Computed values

compound & symmetry & lab value & theory & result \\
\hline
rhombohedral Cs2PbCdBr3Cl3 & R3 & - & r2SCAN+rVV10 & ρ 4.55 g/cm³; E_compound − E_competing phases 25 meV atom⁻¹; energy of cohesion 3.09 eV/atom \\
C49-titanium disilicide & - & density = 3.85 g/cm³ (C49, X-ray) & DFT-r2SCAN & ρ 4.07 g/cm³; E_compound − E_competing phases -14 meV atom⁻¹; energy of cohesion 5.21 eV/atom; Fermi-level density of states 0.24 per eV per atom \\
rhombohedral Ti2Nb3Co4CuGe5 & R3m & - & DFT-r2SCAN & ρ 7.58 g/cm³; E_compound − E_competing phases 10 meV atom⁻¹; energy of cohesion 5.23 eV/atom \\
trigonal CuAu2TaTe4 & P31 & - & DFT-r2SCAN & ρ 8.12 g/cm³; E_compound − E_competing phases -1 meV atom⁻¹; energy of cohesion 3.75 eV/atom \\
hexagonal Lu2PdSi3 & P63/mmc & - & DFT-r2SCAN & ρ 8.27 g/cm³; E_compound − E_competing phases -28 meV atom⁻¹; energy of cohesion 5.32 eV/atom; Fermi-level density of states 0.27 per eV per atom \\
Sn4P3H & R-3m & - & r2SCAN+rVV10 & ρ 5.90 g/cm³; E_compound − E_competing phases 161 meV atom⁻¹; energy of cohesion 3.24 eV/atom; Fermi-level density of states 0.37 per eV per atom \\
cubic MgIn6As4Se4 & F-43m & - & r2SCAN+rVV10 & ρ 5.12 g/cm³; E_compound − E_competing phases 66 meV atom⁻¹; energy of cohesion 3.27 eV/atom \\
orthorhombic chromium monoboride & - & density = 6.11 g/cm³ (orthorhombic, X-ray density) & DFT-PBEsol & ρ 6.41 g/cm³; E_compound − E_competing phases 10 meV atom⁻¹; Fermi-level density of states 0.67 per eV per atom \\
monoclinic CsCuPTeSe2 & P21/c & - & DFT-r2SCAN & ρ 4.52 g/cm³; energy of cohesion 3.10 eV/atom \\
HfGe2N4 & P-3m1 & - & DFT-r2SCAN & ρ 7.42 g/cm³; E_compound − E_competing phases 68 meV atom⁻¹; energy of cohesion 5.42 eV/atom \\
orthorhombic lead(II) selenide & Cmcm & PbSe (clausthalite, cubic, Fm-3m): density = 8.1 g/cm³ (single crystal) & rev-vdW-DF2 & ρ 8.26 g/cm³; E_compound − E_competing phases 45 meV atom⁻¹ \\
rhombohedral BiInSe3 & R3m & - & r2SCAN+rVV10 & ρ 6.85 g/cm³; E_compound − E_competing phases 4 meV atom⁻¹; energy of cohesion 3.21 eV/atom \\
trigonal Pt3Ga2Al4 & P-3m1 & - & DFT-r2SCAN & ρ 8.93 g/cm³; E_compound − E_competing phases 14 meV atom⁻¹; energy of cohesion 4.98 eV/atom; Fermi-level density of states 0.36 per eV per atom \\
orthorhombic Au2Be3 & Cmcm & - & DFT-r2SCAN & ρ 11.65 g/cm³; E_compound − E_competing phases 42 meV atom⁻¹; energy of cohesion 3.74 eV/atom; Fermi-level density of states 0.22 per eV per atom \\
orthorhombic Tl5TiF9 & Pmc21 & - & DFT-r2SCAN & ρ 7.16 g/cm³; E_compound − E_competing phases 0 meV atom⁻¹; energy of cohesion 4.09 eV/atom \\
trigonal Be2AuAlO4 & P-3m1 & - & DFT-r2SCAN & ρ 7.10 g/cm³; E_compound − E_competing phases 29 meV atom⁻¹; energy of cohesion 5.76 eV/atom \\